Computed values

formula; symmetry; case; functional; remark; energy of substitution [eV]
V3Cr4; R-3; Ta substituting for V, 1 in 12; HSE; -; 0.53
V-Cr-Mn compound V3Cr3Mn2; Pmmm, no. 47; Sn_Cr center (next to 2 Cr and 6 V), 1 in 12; SevenNet-l3i5 (machine-learned potential); -; 1.97
Mg-Ru-In compound Mg2RuIn; P63/mmc, no. 194; Sn_In center, 1 in 8; r²SCAN; -; -0.31
B11 AuTi; P4/nmm, no. 129; Mg_Ti center, 1 in 16; HSE; -; 1.01
Ta-V compound Ta4V9; R-3m, no. 166; Cr_V center (6-fold site), 1 in 36; SevenNet-0 (machine-learned potential); -; -0.24
scandium hafnium zirconium nitride (ScHfZr2N); P2/m, no. 10; Bi_Sc center, 1 in 6; r²SCAN; -; -0.20
Ti-Ta-W-Co compound TiTaW2Co12; Amm2, no. 38; Hf_W center (site 1 of 2), 1 in 4; SOGGA11; doubtful: it includes the strain energy of another functional's geometry; -0.69
strontium indium oxide (Sr9In3O2); P-3m1, no. 164; Ba_Sr center (12-fold site), 1 in 18; MACE-MPA-0 (machine-learned potential); -; 0.17
As2Ga5N2Sb; R3m, no. 160; Sn_As center (site 1 of 2), 1 in 8; r²SCAN; -; 1.85
moncheite (platinum ditelluride); -; Sn_Te center, 1 in 18; GGA-PBEsol; -; -0.23
HfMn4In; F-43m; Ti substituting for Hf, 1 in 4; r2SCAN+rVV10; doubtful; 0.13
cobalt gold sulfide (Co2AuS4); I41/amd, no. 141; Cu_Au center, 1 in 4; r²SCAN; -; -0.83
lithium scandium manganese sulfide (Li2ScMnS4); P2/m, no. 10; Cd_Sc center, 1 in 4; r²SCAN; -; 4.79
MoS7SeW3; Pm, no. 6; Br_S center (site 6 of 7), 1 in 28; r2SCAN+SOC; doubtful: it includes the strain energy of another functional's geometry; 2.15
Ta3In; Pm-3n; Cd substituting for In, 1 in 8; r²SCAN; -; 0.80
Hf2Sn2S7Se; P3m1; Pb substituting for Sn (next to 6 S), 1 in 6; HSE06+D3(BJ); doubtful: it includes the strain energy of another functional's geometry; 1.60
D019 Fe3Sn; P63/mmc, no. 194; In_Fe center, 1 in 18; r²SCAN; -; 1.28
Hg2SeTe; R3m; Ag substituting for Hg (next to 4 Te), 1 in 16; SOGGA; doubtful: it includes the strain energy of another functional's geometry; 0.39
rhombohedral Bi2Se3; R-3m; K substituting for Bi, 1 in 14; r2SCAN+D3(BJ)-ATM; -; 0.15
wurtzite ZnSe; P63mc; Re substituting for Zn, 1 in 24; r²SCAN; -; 5.30
Ge4HfN8Si; R3m, no. 160; O_N center (next to 1 Si), 1 in 32; r²SCAN; -; -1.99
C15 Cr2Nb; Fd-3m, no. 227; In_Nb center, 1 in 8; GAM; -; 0.81
cesium mercury tin sulfide (Cs2Hg3Sn2S8); P-1, no. 2; Ga_Hg center (3-fold site), 1 in 6; HSE; doubtful: it includes the strain energy of another functional's geometry; -0.23
Ca4PdO6; R-3c; La substituting for Ca (6-fold site), 1 in 16; SevenNet-l3i5 (machine-learned potential); -; -1.33
wolframite-type magnesium molybdate; -; Sn_Mg center, 1 in 4; r²SCAN; -; 4.27
Be2SnSiAs4; I-4; Cu substituting for Be (site 2 of 2), 1 in 10; r²SCAN; -; 1.13
calcium lanthanum cobalt germanide (CaLaCo4Ge4); P4/mmm, no. 123; Y_La center, 1 in 4; r²SCAN; -; -0.13
scandium manganese cobalt carbide (ScMnCo2C); P2/m, no. 10; Rh_Co center, 1 in 12; r²SCAN; doubtful: the cells may be in different spin or electronic states, so their differences needn't come from the stated change; -0.67
Zr-Rh-Pt compound Zr5Rh2Pt; Fmmm, no. 69; Au_Rh center, 1 in 8; SOGGA11; doubtful: it includes the strain energy of another functional's geometry; 0.53
hafnium tin selenide (Hf2SnSe6); -; Pb_Sn center in a sheet, 1 in 4; MACE-MPA-0 (machine-learned potential); -; 0.43
Ta-V-Rh compound Ta2VRh; P42/mmc, no. 131; Ti_Ta center, 1 in 16; optB88-vdW; doubtful: it includes the strain energy of another functional's geometry; -0.44
tungsten(VI) oxytetrachloride; I4, no. 79; vanadium incorporated on the W sublattice, 1 in 5; SCAN; doubtful: it includes the strain energy of another functional's geometry; 0.81